{"compound": "zinc-blende GaP", "space_group": "F4̄3m, No. 216", "system": "chromium interstitial (Crᵢ)", "method": "DD-RSH-CAM", "nearest-neighbour Cr–P distance, charge state +2 [angstrom]": 2.38, "nearest-neighbour Cr–P distance, charge state +1 [angstrom]": 2.43, "nearest-neighbour Cr–P distance, charge state 0 [angstrom]": 2.42}
{"compound": "pristine Ru(0001)", "system": "C atom (in C2H5; bonded to 2 H and C, and to 3 Ru of the surface) of reacted GaEt3 (split into C2H5Ga (on Ru) and 2 × C2H5 (on Ru)), 0.99 nm⁻² coverage", "method": "PBEsol ΔSCF on r2SCAN+rVV10 geometries", "remark": "not checked against measurements; other products may be lower", "core-level C 1s binding-energy shift (relative to C bonded to 2 H, C and Ga in gaseous GaEt3, after adding the adsorbate-free surface's work function) [eV]": 0.17}
{"compound": "SiCl2 adsorbed on Cu(111)", "method": "rev-vdW-DF2", "remark": "this method missed its lab check on binding energies", "harmonic free energy of adsorption at 10 Pa and 200 °C [eV]": -0.63, "harmonic free energy of adsorption at 10 Pa and 300 °C [eV]": -0.39, "harmonic free energy of adsorption at 10 Pa and 400 °C [eV]": -0.15}
{"compound": "Sc-substituted wurtzite AlN (33.3% cation-site substitution)", "system": "(0001) film, εxx = εyy = -2%, single SQS cell (Al₃₂Sc₁₆N₄₈), single ferroelectric domain", "method": "LDA", "remark": "not checked against measurements", "piezoelectric modulus e33 [C m⁻²]": 2.04, "piezoelectric modulus e31 [C m⁻²]": -0.82, "piezoelectric modulus e15 [C m⁻²]": -0.41, "e31,f [C m⁻²]": -2.02}